Simulation summary

When the elementary step MoOCl2* + * → MoCl2* + O* on Mo(321) is calculated with harmonic transition-state theory on optB88-vdW//rev-vdW-DF2 (remark: the same calculation in rev-vdW-DF2 missed its lab check on barriers), the log10 of the rate constant of the forward reaction in s⁻¹ at 200 °C is 9.3, the log10 of the rate constant of the forward reaction in s⁻¹ at 300 °C is 10.0, the log10 of the rate constant of the forward reaction in s⁻¹ at 400 °C is 10.4 and the base-10 logarithm of the per-site reverse rate constant in s⁻¹ at 300 °C and unit coverages is 5.5.
When the reaction TiI3* → TiI2* + I* on Si-terminated C49-TiSi2(021) (axes a < c < b) is calculated with harmonic transition-state theory on RPBE//rev-vdW-DF2, the log10 of the rate constant of the forward reaction in s⁻¹ at 200 °C is 10.6, the log10 of the rate constant of the forward reaction in s⁻¹ at 300 °C is 10.9, the log10 of the rate constant of the forward reaction in s⁻¹ at 400 °C is 11.1 and the base-10 logarithm of the per-site reverse rate constant in s⁻¹ at 300 °C and unit coverages is 6.0.